First-principles data

Q: What does HSE give for a H_i center in Ba1 Mg1 O7 Te2 in Ama2, no. 40?
A: The (-/+) defect level above the top of the valence band is 2.73 eV and the (-/+) defect level below the bottom of the conduction band is 1.08 eV.

Task: estimate the r²SCAN result for the (20-1) Al2 La4 O9 surface in P21/c, no. 14 (top layer AlO2, then La4O5, from the bulk band edges).
Answer: electron affinity χ 0.57 eV

Q: What does HSE give for Va_O–Va_O in alpha-quartz germanium dioxide (remark: v_O–v_O(+4) may not be converged)?
A: The pair binding energy for Va_O²⁺ + Va_O²⁺ → (Va_O-Va_O)⁴⁺ (> 0 is attractive) is 0.07 eV.

Task: estimate the r²SCAN result for the (110) Ba1 Rh2 Si2 surface in P21/c, no. 14 (top layer Ba, then BaSi).
Answer: work function Φ 2.54 eV

Task: estimate the HSE result for a random alloy of GaN0.964As0.036 in F-43m.
Answer: calculated energy band gap 2.41 eV

Q: What does r2SCAN+rVV10 give for the (001) Ba2 Se4 Si1 surface in P21/m, no. 11 (top layer Ba, then Se)?
A: The specific surface energy is 0.47 J m-2.

Q: What does r²SCAN give for the (20-1) Co3 Si4 surface in C2/m, no. 12 (top layer Si, then Si and Co)?
A: The shift of the outer Si atoms toward the vacuum, relative to the slab midplane is -0.44 Å.

Q: What does HSE give for a B_C center in Al4 C2 S1 Se1 in I-4, no. 82 (2c lattice site at (0, 0.5, 0.25) in reduced coordinates)?
A: The (0/+) defect level above the top of the valence band is 0.55 eV, the (0/+) defect level below the bottom of the conduction band is 1.74 eV, the (-/0) defect level above the top of the valence band is 1.24 eV and the (-/0) defect level below the bottom of the conduction band is 1.05 eV.